Computed values

| Crystal | Symmetry | Functional | Remark | Result | experimental value |
|---|---|---|---|---|---|
| cubic AmFe4Cu3O12 | Im-3 | hybrid DFT (HSE06) | - | computed band gap 1.2 eV | - |
| orthorhombic AlLa | Pbcm | DFT (r2SCAN) | - | modulus of rigidity 34.8 GPa; Young's modulus of elasticity 86.1 GPa; ν 0.24; D_calc 5.16 g cm⁻³; K 54.3 GPa; universal elastic anisotropy (AU) 0.12 | AlLa (Cmcm): density = 5.145 g/cm³ (X-ray density) |
| hexagonal Pt2PdMg3La3 | P-62m | DFT (r2SCAN) | metallic, and in good metals electrons carry most of the heat | ratio of bulk modulus to shear modulus 2.91; longitudinal sound velocity 3.68 km/s; sound velocity vT (shear mode) 1.78 km/s; average sound velocity 2.01 km/s; θD 208 K; theoretical minimum κL 0.49 W m-1 K-1 | - |
| cubic Al16Ir7Mg6 | Fm-3m | DFT (r2SCAN) | - | ε″ (interband, 3 eV) 9.9; ε″ (interband, 5 eV) 8.1 | - |
| tetragonal Ga2SrTe4 | I422 | r2SCAN+rVV10 | - | VB1–VB2 splitting 0.05 eV | - |
| monoclinic PtRhLa4Br2 | P2/m | r2SCAN+rVV10 | - | nearest-neighbour bond length d(La–Rh) 2.82 Å; nearest-neighbour bond length d(La–Pt) 2.89 Å; nearest-neighbour bond length d(La–Br) 3.35 Å | - |
| tetragonal Au2PdFe | P4/mmm | DFT (r2SCAN) | - | m(Fe) 3.30 Bohr magnetons; m(Pd) 0.09 Bohr magnetons; m(Au) 0.05 Bohr magnetons | - |
| tetragonal InAg2Sr5 | I4/mcm | DFT (r2SCAN) | - | volume 37 Å^3/atom | - |